Simulation summary

Q: What does r²SCAN+rVV10 give for C10H14CoN8O2 [C2/m]?
A: The closest C–H contact distance is 1.09 angstrom, the closest C–N contact distance is 1.17 angstrom, the closest C–O contact distance is 1.25 angstrom and the closest Co–N contact distance is 2.08 angstrom.

Q: What does r²SCAN+rVV10 give for AlInTe₃ [P2₁/c]?
A: The closest Al–Te contact distance is 2.60 angstrom and the closest In–Te contact distance is 2.83 angstrom.